compound & space group & system & method & remark & result \\
\hline
N on O's site in amorphous In-Ga-Zn oxide (In:Ga:Zn = 1:2:1) & - & at an O site originally bonded to Ga at 1.84 Å, Zn at 1.88 Å, Ga at 1.88 Å & HSE06 (relaxed in HSE06) & a learned potential made the glass; not checked against measurements, and a related check on crystals missed; one site in one model; may include the glass's own relaxation & E$_c$ − ε(+/0) 0.22 eV; E$_c$ − ε(0/-) 0.86 eV; ε(+/-) − E$_v$ 2.38 eV; ε(+/0) − E$_v$ 2.70 eV; ε(0/-) − E$_v$ 2.06 eV \\
reaction Ru(EtCp)2* → Ru(cyclo[C(CHCH3)CHCHCHCH])(EtCp)* + H* on Ru(0001) precovered with 5.0 H per nm² & - & slab area 1.59 × 10⁻¹⁴ cm² per cell & harmonic transition-state theory on RPBE//rev-vdW-DF2 & the search may have missed a lower arrangement of the layer; may be too fast, as any rise to the separated fragments isn't counted; the reactant is unbound in this method, so this means little & log10(k$_f$/s⁻¹) at 200 °C 5.4; log10(k$_f$/s⁻¹) at 300 °C 6.7; log10(k$_f$/s⁻¹) at 400 °C 7.7 \\
(2×1) reconstruction of clean Si(001) & - & band of the Si-N stretch of NH2 bonded to Si (mixed with the motion of the slab's own bonds; one mode per cell) at the reacting site after the step NH3(g) → NH2* + H* (at the two atoms of one dimer (bare Si and bare Si)), computational cell 2.4 nm² in area & rev-vdW-DF2 & not checked against measurements; the product may have lower forms & per-cell infrared absorption intensity for light polarized normal to the surface 13 km/mol \\
Re at the Σ19 (116)[1$\bar{1}$0] STGB in bcc Mo & - & replacing Mo at the most open boundary site, coverage of one solute atom per 0.61 nm² & r2SCAN & this method missed its lab check & energy change on moving the solute from a substitutional site in bulk Mo to the segregation site 0.13 eV \\
pristine TiN(100) & - & pinacolborane adsorbed, 1.16 nm² of surface per supercell & transition-state theory on optB88-vdW//r²SCAN+rVV10 & not checked against measurements & Arrhenius activation energy for molecular desorption (250 °C) 1.53 eV; log10(k$_{des}$/s⁻¹) for molecular desorption at 150 °C 0.1; log10(k$_{des}$/s⁻¹) for molecular desorption at 250 °C 3.7; log10(k$_{des}$/s⁻¹) for molecular desorption at 350 °C 6.0; log10(k$_{des}$/s⁻¹) for molecular desorption at 450 °C 7.7 \\
HCl/a-InGaZnO$_4$ (coverage 7.7 nm⁻², clean starting surface) & - & periodic surface cell, 1.16 nm² in area & r²SCAN+rVV10 & a rebuilt layer, which a real surface needn't reach; from a provisional projection; one patch of a glass that a learned potential made & back-bond strength as mean ICOHP before modification, Zn–O bonds that stay intact at surface Zn bonding to 1 added Cl -2.04 eV; avg. ICOHP (Zn–O back bonds, intact), after modification, surface Zn bound to 1 added Cl -1.84 eV \\
cleavage of the VCl$_2$(NCO)–Cl bond in gas-phase VCl$_3$(NCO) & - & - & B2GP-PLYP-D3(BJ)//ωB97X-D3(BJ) & not checked against measurements; an electronic state is unsure & 0 K bond dissociation energy 3.44 eV \\
aqueous half-reaction [VO2Cl(OH)]⁻ + H2O + H⁺ + e⁻ ⇌ [VOCl(OH)2(H2O)]⁻ & - & - & r²SCAN-D4/SMD//B3LYP-D4 with 12 explicit outer waters & the method's mean absolute error on like measurements is 0.30 V & E⁰ vs. standard hydrogen electrode 0.14 V \\
wurtzite ZnO alloyed with Be at 25% of the cation sites & - & (0001) film, +3% biaxial strain, one Zn$_{36}$Be$_{12}$O$_{48}$ SQS, single-domain & LDA & the same calculation in r2SCAN+rVV10 missed its lab check & effective piezoelectric coefficient d$_{33}$,f of a clamped film along the film normal 8.04 pm/V \\
rutile TiO2 with 1 Mg for Ti and 1 O vacancy in 8 formula units & - & lowest arrangement found, (101) film clamped to the lattice of RuO2, space group P1, the ideal rutile cell's axes & PBEsol & the same calculation in PBEsol on the r2SCAN+rVV10 structure missed its lab check; for one orientation of the dopants & optical dielectric constant along the a axis 6.18; b-axis optical permittivity 6.04; optical dielectric constant along the c axis 6.84 \\
formation of CH$_3$N(CH$_3$)SiH$_2$SiH$_3$ from SiH$_3$N(CH$_3$)$_2$ and SiH$_2$ via gas-phase insertion & - & - & PBE0-D3(BJ)//ωB97X-D3(BJ) & - & ΔH$_{rxn}$ at 298 K -243.8 kJ mol⁻¹ \\
hexagonal SiC & P6$_3$mc, hexagonal & 4H, tensile loading ∥ [2$\bar{1}$$\bar{1}$0], uniaxial stress state & r2SCAN & - & stored elastic energy at 15% elongation 269.8 meV/atom; stored elastic energy at 17.5% elongation 348.6 meV/atom; stored elastic energy at 20% elongation 432.0 meV/atom; stored elastic energy at 22.5% elongation 518.4 meV/atom; stored elastic energy at 25% elongation 606.4 meV/atom; stored elastic energy at 27.5% elongation 694.7 meV/atom \\
single Mo atom adsorbed on a pseudomorphic Co bilayer on Cu(100) & - & - & r²SCAN+rVV10 & this method missed its lab check on metal adatoms; functionals disagree on its spin; the added element's arrangement is assumed & energy of adsorption from the free atom (negative for stable adsorption) -3.118 eV \\
C-type Y$_2$O$_3$ & - & oxygen divacancy, charge -1, spin 1/2, about C2 symmetry, nucleus: Y with 6 O at 2.24 to 2.38 Å, 3.95 Å from the atom with the most spin, mean of 2 alike & PBEsol on HSE06 geometries & - & atomic spin population (Voronoi partitioning) 0.052 electrons \\
bare W(110) & - & reaction MoOCl4 → MoOCl3* + Cl* at a full inhibitor layer of butanethiol (bound by BuSH → C4H9* + S* + ½ H2; 2.7 per nm²), 1.48 nm² cell & r²SCAN+rVV10 & not checked against measurements; an unconfirmed saddle; the inhibitors move aside, over an unknown barrier & transition-state energy relative to the separated reactants -1.92 eV; E$_a$ from the adsorbed state 0.39 eV \\
Ta in place of one Si atom 4.4 Å below the Si-terminated tetragonal MoSi2(112) surface & - & - & rev-vdW-DF2 & - & vertical offset of Ta above the highest atoms of the clean substrate -3.86 Å; off-center displacement of Ta 0.49 Å; Ta–Mo NN distance 2.53 Å; Ta–Si NN distance 2.66 Å; Bader charge on Ta 0.85 e; maximal displacement magnitude among host atoms 0.48 Å \\
gas-phase reaction ScH3 + NH3 → ScH2(NH2) + H2 & - & - & ωB97M-V//PBE0-D3(BJ) & not checked against measurements & enthalpy of reaction at 298 K -116.0 kJ mol⁻¹; free energy change ΔG for the reaction at 298 K, 1 bar -111 kJ mol⁻¹; free energy change ΔG for the reaction at 500 K, 1 bar -109 kJ mol⁻¹; free energy change ΔG for the reaction at 700 K, 1 bar -108 kJ mol⁻¹ \\
centrosymmetric orthorhombic HfO$_2$ (Pbcn) & - & coherent with the (101) plane of the polar phase at +2% biaxial strain, in its own most stable orientation & r²SCAN+rVV10 & - & effective coordination number of hafnium 5.8; mean bond length at Hf sites 2.072 Å; effective coordination number of oxygen 2.9; mean bond length at O sites 2.072 Å \\
Cl/Si$_{0.5}$Ge$_{0.5}$(100)-(2×1) (two Cl per dimer, one on each atom) & - & reaction Cl* + Si2H6 → SiH3* + SiH3Cl, 1.22 nm² of surface per supercell & r²SCAN+rVV10 & one random arrangement of the alloy & final-state (FS) bond length of the new Si–Ge bond 2.39 Å \\
amorphous SiO$_2$ with 4.1 OH/nm² & - & reaction [C2H3O2]* + AlMe3 → Me* + [C2H3O2]AlMe2 (AlMe3 = trimethylaluminium) at a full inhibitor layer of acetic acid (bound by AcOH + OH* → C2H3O2* + H2O; 3.4 per nm²), less one molecule per cell,, 10 Pa gas pressure, 1.45 nm² cell & transition-state theory on ωB97M-V//r²SCAN+rVV10 & not checked against measurements; from a constrained structure, not a true saddle; one patch of a glass that a learned potential made; the slab has a lower form; with estimated vibrations & log10 of the forward rate constant from the adsorbed state (s⁻¹) at 250 °C 2.1 \\
gaseous Co(EtCp)2⁺ & - & cation of: bis(ethylcyclopentadienyl)cobalt & ωB97M-V//ωB97X-D3(BJ) & - & ground-state spin multiplicity (2S + 1) 1 \\
amorphous In-Ga-Zn oxide (In:Ga:Zn = 2:2:1) & - & O atom (bonded to 1 In, 1 Ga and 2 Zn at 1.87 to 2.25 Å), defect-free, quenched sample 6 & LAK on r²SCAN geometries & such values missed their lab check; a learned potential made the glass & ¹⁷O NMR quadrupolar coupling parameter C_Q -2.50 MHz \\
rock salt-type GaN:Er (41.7% of cations) & - & fully relaxed, single Ga$_{28}$Er$_{20}$N$_{48}$ SQS & r2SCAN & not checked against measurements & lattice parameter a 4.599 Å \\
Al(CH$_3$)$_2$I(ads) → Al(CH$_3$)$_2$(ads) + I(ads) on Al-terminated Al$_3$Ti(110) & - & - & harmonic transition-state theory on rev-vdW-DF2 & this method missed its lab check on barriers; an adsorbate has partly split; no saddle, as the path falls straight to the products; further bonds break past the saddle & log10(k$_f$/s⁻¹) at 200 °C 12.4; log10(k$_f$/s⁻¹) at 300 °C 12.3; log10(k$_f$/s⁻¹) at 400 °C 12.3 \\
pristine NiSi(010) in the Pnma setting with b as the smallest lattice parameter & - & N atom (bonded to N, and to Si and Ni of the surface) of intact adsorbed N2O, at a coverage of 0.89/nm² & RPBE ΔSCF on r²SCAN+rVV10 geometries & not checked against measurements; the thin slab distorts; the surface is metastable, as it has a lower form; at best metastable, as a reacted form is lower; a bond of the surface opens & N 1s XPS BE shift (ref. N bonded to N in N$_2$O gas, adsorbate-free surface WF added) -5.97 eV \\
the reaction cyclo[CCCH2CH2CCCH2CH]* + O* → cyclo[CCCH2CHCCCHCH2]* + OH* on Ir(211) & - & - & rev-vdW-DF2 & not checked against measurements & ΔE$_r$ (each adsorbed species calculated separately) 0.05 eV \\
grain-boundary Sn in fcc Rh, S11 (113)[1$\bar{1}$0] symmetric tilt boundary & - & area per solute atom of 0.84 nm² & r2SCAN & not checked against measurements & FS segregation energy with the solute staying at the site exposed by cleavage, substitutional site in bulk Rh as zero (negative = bound) -1.62 eV \\
substitutional molybdenum on the inner nitrogen sublattice of a free-standing MoSi$_2$N$_4$ monolayer & - & - & rev-vdW-DF2 & such values missed their lab check & ε(+/0) − E$_v$ 0.07 eV; E$_c$ − ε(+/0) 1.69 eV; defect level ε(+1/0) with respect to the vacuum level -5.51 eV; ε(0/-) − E$_v$ 1.40 eV; E$_c$ − ε(0/-) 0.36 eV; defect level ε(0/-1) with respect to the vacuum level -4.18 eV \\
a-InGaZnO (In:Ga:Zn = 2:1:1) & - & In atom (bonded to 5 O at 2.07 to 2.19 Å), defect-free quenched configuration #5 & r²SCAN with semicore states & such values missed their lab check, which had only other elements; a learned potential made the glass; the sign means little, as η is near 1 & ¹¹⁵In quadrupole coupling C_Q (eQV_zz/h) -217 MHz \\
near-interface oxygen vacancy in a-Al$_2$O$_3$/a-SiO$_2$ & - & site in the amorphous Al$_2$O$_3$ film, 5.2 Å off interface 1, CN = 4 (Al) & HSE06 & one site in one model; this method missed its lab check & isotropic Al-27 hyperfine coupling constant of the atom with the largest spin density, charge state -1 310.8 MHz \\
cyclo[CH(CH2CH3)CH2CH2CH2CH2] adsorbed on Al/Co-terminated CoAl(110) & - & - & detailed balance with unit sticking on r²SCAN+rVV10//rev-vdW-DF2 & the same calculation in rev-vdW-DF2 missed its lab check on binding energies; the slab's lower magnetic state isn't used & log10 k$_{des}$(200 °C) in s⁻¹ 8.2; log10 k$_{des}$(300 °C) in s⁻¹ 9.7; log10 k$_{des}$(400 °C) in s⁻¹ 10.8 \\
amorphous In-Ga oxide (In:Ga = 2:1) & - & O atom (bonded to 3 In and 1 Ga at 2.11 to 2.23 Å), defect-free, quenched sample 1 & r2SCAN & such values missed their lab check; a learned potential made the glass & ¹⁷O NMR quadrupolar coupling parameter C_Q 1.63 MHz; η (EFG) 0.49 \\